Simulation summary

Calculations on the nearest metal to an H on metal at an O vacancy holding one H (charge -1; with two electrons trapped on metals) in amorphous indium gallium oxide with an atomic In:Ga ratio of 2:1 with HSE06 on r²SCAN geometries (remark: such values missed their lab check, which had only other elements; a learned potential made the glass; most sites may ionize in a larger cell; some sites include a lasting rearrangement of the glass; most sites are probably less stable than at charge +1) yield a ¹¹⁵In NMR quadrupolar coupling magnitude abs(C_Q), averaged over 8 In sites of 245 MHz, a magnitude of the ¹¹⁵In NQCC C_Q, lowest of 8 In-occupied sites of 82 MHz, a magnitude of the ¹¹⁵In NQCC C_Q, highest of 8 In-occupied sites of 459 MHz and a 1σ dispersion in the magnitude of C_Q (e²qQ/h) for ¹¹⁵In over 8 indium sites of 106 MHz.
Calculations on the nearest metal to an H on metal at interstitial H (charge -1) in amorphous mixed oxide of indium, gallium and zinc in the atomic proportions 2:1:2 with HSE06 on r²SCAN geometries (remark: such values missed their lab check, which had only other elements; a learned potential made the glass; some sites aren't minima in HSE06; some sites include a lasting rearrangement of the glass; most sites probably have a lower form) yield a ¹¹⁵In NMR quadrupolar coupling magnitude abs(C_Q), averaged over 7 In sites of 223 MHz, a magnitude of the ¹¹⁵In NQCC C_Q, lowest of 7 In-occupied sites of 124 MHz, a magnitude of the ¹¹⁵In NQCC C_Q, highest of 7 In-occupied sites of 350 MHz, a 1σ dispersion in the magnitude of C_Q (e²qQ/h) for ¹¹⁵In over 7 indium sites of 77 MHz, a ⟨abs(C_Q)⟩ of ¹¹⁵In over 3 sites bonded to 4 O and 1 H of 236 MHz and a ⟨abs(C_Q)⟩ of ¹¹⁵In over 3 sites bonded to 5 O and 1 H of 230 MHz.
Calculations on a metal with a share of the trapped electrons at interstitial H (charge -1; with two electrons trapped on metals) in amorphous mixed oxide of indium, gallium and zinc in the atomic proportions 10:1:1 with HSE06 on r²SCAN geometries (remark: such values missed their lab check, which had only other elements; a learned potential made the glass; most sites may ionize in a larger cell; some sites aren't minima in HSE06; most sites include a lasting rearrangement of the glass; most sites are probably less stable than at charge +1) yield a ¹¹⁵In NMR quadrupolar coupling magnitude abs(C_Q), averaged over the 7 sites with 5 In–O bonds each of 207 MHz.
Calculations on the nearest metal to an H on metal at an O vacancy holding one H (charge -1; with two electrons trapped on metals) in amorphous In-Ga-Zn oxide (In:Ga:Zn = 2:1:3) with HSE06 on r²SCAN geometries (remark: such values missed their lab check, which had only other elements; a learned potential made the glass; most sites may ionize in a larger cell; some sites aren't minima in HSE06; some sites include a lasting rearrangement of the glass; most sites are probably less stable than at charge +1) yield a ¹¹⁵In NMR quadrupolar coupling magnitude abs(C_Q), averaged over 8 In sites of 255 MHz, a magnitude of the ¹¹⁵In NQCC C_Q, lowest of 8 In-occupied sites of 155 MHz, a magnitude of the ¹¹⁵In NQCC C_Q, highest of 8 In-occupied sites of 353 MHz, a 1σ dispersion in the magnitude of C_Q (e²qQ/h) for ¹¹⁵In over 8 indium sites of 85 MHz, a ⟨abs(C_Q)⟩ of ¹¹⁵In over 3 sites bonded to 4 O and 1 H of 258 MHz and a ⟨abs(C_Q)⟩ of ¹¹⁵In over 5 sites bonded to 5 O and 1 H of 253 MHz.
With LAK on r²SCAN geometries, we obtain for a metal with a share of the trapped electrons at an O vacancy (charge 0) in In2O3 in the amorphous state (remark: such values missed their lab check, which had only other elements; a learned potential made the glass; most sites may ionize in a larger cell; some sites aren't minima in HSE06; some sites include a lasting rearrangement of the glass) a ¹¹⁵In NMR quadrupolar coupling magnitude abs(C_Q), averaged over 37 In sites of 209 MHz, a magnitude of the ¹¹⁵In NQCC C_Q, lowest of 37 In-occupied sites of 78 MHz, a magnitude of the ¹¹⁵In NQCC C_Q, highest of 37 In-occupied sites of 456 MHz, a 1σ dispersion in the magnitude of C_Q (e²qQ/h) for ¹¹⁵In over 37 indium sites of 81 MHz, a ¹¹⁵In NMR quadrupolar coupling magnitude abs(C_Q), averaged over the 5 sites with 3 In–O bonds each of 262 MHz and a ¹¹⁵In NMR quadrupolar coupling magnitude abs(C_Q), averaged over the 21 sites with 4 In–O bonds each of 218 MHz.
Calculations on a metal with a share of the trapped electrons at an O vacancy (charge 0) in InGaZnO4 (amorphous, low density, 5.53 g/cm³) with LAK on r²SCAN geometries (remark: such values missed their lab check, which had only other elements; a learned potential made the glass; some sites may ionize in a larger cell; some sites include a lasting rearrangement of the glass) yield a ¹¹⁵In NMR quadrupolar coupling magnitude abs(C_Q), averaged over the 3 sites with 5 In–O bonds each of 230 MHz.
With LAK on r²SCAN geometries, we obtain for a metal with a share of the trapped electrons at an O vacancy (charge 0) in amorphous mixed oxide of indium, gallium and zinc in the atomic proportions 3:2:1 (remark: such values missed their lab check, which had only other elements; a learned potential made the glass; some sites may ionize in a larger cell; some sites aren't minima in HSE06; some sites include a lasting rearrangement of the glass) a ¹¹⁵In NMR quadrupolar coupling magnitude abs(C_Q), averaged over the 9 sites with 5 In–O bonds each of 196 MHz.
With r²SCAN, we obtain for the nearest metal to an H on metal at interstitial H (charge -1) in amorphous mixed oxide of indium, gallium and zinc in the atomic proportions 2:1:1 (remark: such values missed their lab check, which had only other elements; a learned potential made the glass; some sites aren't minima in HSE06; some sites include a lasting rearrangement of the glass; most sites probably have a lower form) a ¹¹⁵In NMR quadrupolar coupling magnitude abs(C_Q), averaged over 14 In sites of 239 MHz, a magnitude of the ¹¹⁵In NQCC C_Q, lowest of 14 In-occupied sites of 122 MHz, a magnitude of the ¹¹⁵In NQCC C_Q, highest of 14 In-occupied sites of 398 MHz, a 1σ dispersion in the magnitude of C_Q (e²qQ/h) for ¹¹⁵In over 14 indium sites of 82 MHz and a ⟨abs(C_Q)⟩ of ¹¹⁵In over 10 sites bonded to 5 O and 1 H of 238 MHz.